Simulation summary

When 4H-SiC (P63mc) with Ga on 2.78% of the C sites (1.3×10²¹ cm⁻³) (periodic array of neutral dopants, site beside 4 Si (hexagonal), at the undoped r2SCAN lattice, site symmetry 3m, no spin-orbit coupling) is calculated with LAK on r2SCAN geometries (remark: not checked against measurements; another form is close in energy, and other methods may prefer it; the valence band edge is ill-defined), the calculated mean energy of the second-lowest minority-spin impurity band in the gap (above the valence band edge) is 1.06 eV, the calculated bottom of the second-lowest minority-spin impurity band in the gap (above the valence band edge) is 0.76 eV, the calculated top of the second-lowest minority-spin impurity band in the gap (above the valence band edge) is 1.79 eV, the filling of the second-lowest minority-spin impurity band in the gap is 81 %, the share on Ga of the second-lowest minority-spin impurity band in the gap is 31 % and the contribution of the neighbors of Ga to the second-lowest minority-spin impurity band in the gap is 28 %.

When aluminum-doped 4H-SiC (P6_3mc) containing 3.0×10²¹ cm⁻³ of substitutional Al_C (6.25% of that sublattice) (uncharged dopants in a regular array, each on a hexagonal site next to 4 silicon atoms, r2SCAN lattice as before doping, 3m symmetry at the dopant, SOC ignored) is calculated with HSE06 on r2SCAN geometries (remark: not checked against measurements; another form is close in energy, and other methods may prefer it), the calculated mean energy of the second-lowest minority-spin impurity band in the gap (above the valence band edge) is 1.68 eV, the calculated bottom of the second-lowest minority-spin impurity band in the gap (above the valence band edge) is 1.11 eV, the calculated top of the second-lowest minority-spin impurity band in the gap (above the valence band edge) is 3.18 eV, the filling of the second-lowest minority-spin impurity band in the gap is 89 %, the share on Al of the second-lowest minority-spin impurity band in the gap is 22 % and the contribution of the neighbors of Al to the second-lowest minority-spin impurity band in the gap is 33 %.

We ran HSE06 on r2SCAN geometries on N-substituted 4H-SiC (P63mc, dopant concentration 7.6×10²⁰ cm⁻³, 1.56% of Si positions) (periodically repeated neutral dopants, k site coordinated by 4 C, r2SCAN lattice constants of the pristine host, site symmetry m, no SOC) (remark: not checked against measurements; another form is close in energy, and other methods may prefer it; the valence band edge is ill-defined) and found that its calculated mean energy of the second-lowest minority-spin impurity band in the gap (above the valence band edge) is 2.68 eV, its calculated bottom of the second-lowest minority-spin impurity band in the gap (above the valence band edge) is 2.41 eV, its calculated top of the second-lowest minority-spin impurity band in the gap (above the valence band edge) is 2.83 eV, its filling of the second-lowest minority-spin impurity band in the gap is 0.0 %, its share on N of the second-lowest minority-spin impurity band in the gap is 24 % and its contribution of the neighbors of N to the second-lowest minority-spin impurity band in the gap is 31 %.

We ran HSE06 on r2SCAN geometries on GaN (P63mc) with Si on 6.25% of the N sites (2.7×10²¹ cm⁻³) (periodic array of neutral dopants, at the undoped r2SCAN lattice, no spin-orbit coupling) (remark: not checked against measurements; the valence band edge is ill-defined) and found that its calculated mean energy of the second-lowest minority-spin impurity band in the gap (above the valence band edge) is 1.15 eV, its calculated bottom of the second-lowest minority-spin impurity band in the gap (above the valence band edge) is 0.84 eV, its calculated top of the second-lowest minority-spin impurity band in the gap (above the valence band edge) is 2.78 eV, its filling of the second-lowest minority-spin impurity band in the gap is 89 %, its share on Si of the second-lowest minority-spin impurity band in the gap is 25 % and its contribution of the neighbors of Si to the second-lowest minority-spin impurity band in the gap is 31 %.